Task: estimate the HISS result for a dangling bond of Si3≡Si• type near the Si(001)/HfSiO4 interface (0.6 Å into the Si from interface 1, the upper (001) face of Si against HfSiO4, total charge -1, reaction: Si-H + H in a bond of the channel → bare Si + H2) (remark: one path at one site in one model; the bonds that change differ from those named; an end point may not be fully relaxed; the same calculation in HSE06 missed its lab check).
Answer: energy of the initial state relative to the neutral dangling bond alone, H2 in the gas and an electron at the conduction edge of Si -0.07 eV, energy of the transition state relative to the neutral dangling bond alone, H2 in the gas and an electron at the conduction edge of Si 1.06 eV and energy of the final state relative to the neutral dangling bond alone, H2 in the gas and an electron at the conduction edge of Si 0.00 eV